First-principles data

formula, symmetry, system, theory, remark, result
gaseous AlCl(NHMe), -, name: chloro(methylamido)aluminium, r2SCAN-D4//ωB97X-D3(BJ), not checked against measurements, vertical ionization potential 8.26 eV; adiabatic ionization energy (AIE) 7.33 eV; vertical first electron affinity 1.05 eV; adiabatic electron affinity 1.52 eV; vertical detachment energy of the anion 1.97 eV
ZnInGaO4, R3m, "Au on Zn's site, ordered model, charge +1, no free-carrier scattering, 1e20 defects/cm³", r2SCAN + T-matrix and Boltzmann transport, "this method missed its lab check on dopants that give free carriers; the defect's scattering is probably a little low; the real, disordered material conducts heat much less well", lattice thermal conductivity perpendicular to the c axis at room temperature 18.4 W/(m K); lattice thermal conductivity along the c axis at room temperature 15.5 W/(m K)
Ge(100)-2×1 saturated with one OH and one H per dimer (OH groups aligned on one side of the row), -, "band of the bend of GeH bonded to three Ge (2 modes per cell) at the reacting site before the step O-H* + MoO2Cl2 → O-MoO2Cl* + HCl, cell area 1.3 nm²", r2SCAN+rVV10, "not checked against measurements; this method's intensities are noisy on Si and Ge, and weak ones by twofold or more", IIR per cell (E ⊥ surface) 0.2 km/mol
"solid Ru(C10H14)(C10H8) (C10H14 has SMILES CC1=CCC2C=CCC1C2, C10H8 has SMILES c1ccc2ccccc2c1)", -, "molecular crystal in the P21/c structure, primitive cell of 4 formula units", r2SCAN-D4//rev-vdW-DF2, the same calculation in rev-vdW-DF2 missed its lab check on differences between like compounds, magnitude of the static lattice energy (vibrations neglected) 116.9 kJ/mol; estimated sublimation enthalpy ΔH_sub at 298 K (static ΔE_sub − 2RT) 111.9 kJ/mol; DFT-D4 dispersion term in the electronic sublimation energy 80.6 kJ/mol
gaseous CuI2⁻, -, "singlet, anion of: copper diiodide", ωB97X-D3(BJ), -, zero-point vibrational energy (ZPVE) 0.035 eV
L21 Cu2HfAl, -, DFT-r2SCAN optimised crystal structure, PBEsol + Boltzmann transport with a constant mean free path, the same calculation in r2SCAN missed its lab check, "Hall carrier concentration nH at 295 K (from the magnitude of the mean RH) 2.74 ×10²² cm⁻³; μ_Hall/ℓ (T = 295 K, MFP ℓ in nm) 1.94 cm²/Vs"
baddeleyite-type hafnia, -, "nitrogen-nitrogen pair (NO–NO), charge +3, spin 1/2, on the O site with 3 Hf at a mean 2.08 Å and the O site with 3 Hf at a mean 2.08 Å, about C1 symmetry, nucleus: O with 4 Hf at 2.09 to 2.35 Å, 2.71 Å from the atom with the most spin", PBEsol on HSE06 geometries, -, Fermi contact hyperfine coupling a_iso of ¹⁷O -3.96 MHz; anisotropic ¹⁷O hyperfine coupling constant b (A∥ = a + 2b) -1.73 MHz; oxygen-17 quadrupole coupling constant (QCC) 0.65 MHz; spin density integrated over the atom's Voronoi cell 0.011 electrons
the Ni adatom on Ni/Si-terminated MnP-type NiSi(010), -, ideal cut, RPBE + transition-state theory with r2SCAN vibrations, the same calculation in r2SCAN missed its lab check on pure metals' adatoms; its lowest form is Si vacancy plus Si on Ni's site plus 2 × Ni adatom; this ideal face wouldn't be stable in equilibrium, "log10 D_defect (cm²/s) at 300 °C, ⊥ [100] -11.0"
C5H5N adsorbed on clean Cu(100), -, "molecular adsorbate, areal density 0.99 nm⁻²", r2SCAN+rVV10, -, net charge of the adsorbed species by Bader partitioning -0.36 e; work function shift upon adsorption -0.81 eV
gaseous GaMe⁺, -, "doublet, cation of: methylgallium", ωB97X-D3(BJ), -, r(Ga-C) 2.074 Å
ScCl2 adsorbate on a Sc/Si-terminated ScSi(010) slab (bulk axes c < a < b), -, -, optB88-vdW//rev-vdW-DF2, the same calculation in rev-vdW-DF2 missed its lab check, "reaction energy of formation from solid scandium, gaseous HCl and gaseous H2 -5.36 eV"
Mo(NH3)Br3* rearrangement to Mo(HBr)(NH2)Br2* over Mo/N-terminated β-Mo2N(001), -, -, RPBE//rev-vdW-DF2, this method puts whole depositions too far uphill, reaction energy at infinite separation of the adsorbed species 1.31 eV
gaseous GaCl(NMe2)2, -, name: chlorobis(dimethylamido)gallium, ωB97M-V without VV10//ωB97X-D3(BJ), -, permanent dipole moment 2.51 D
orthorhombic HZO, No. 65, substitutional phosphorus impurity at the hafnium site (PHf), DD-RSH-CAM, this method missed its lab check, most positive stable charge state 1 e; lowest stable defect charge state -1 e
added W atom in a-Ta50C25N25, -, "starting positions at the largest voids, after relaxation, mean over sites", DFT-r2SCAN, a learned potential made the glass, "QTAIM charge of W at the equilibrium position 0.68 e; V_Bader(W) at the energy minimum 14.7 Å³; W magmom, relaxed site 0.0 μ_B; dNN of W at its relaxed site 2.09 Å"
W(110) slab with a CO adsorbate layer, -, surface cell area 1.14 nm², rev-vdW-DF2, -, surface work function at 14.1 adsorbates/nm² 7.14 eV; average QTAIM (Bader) charge per adsorbate at 14.1 nm⁻² -0.39 e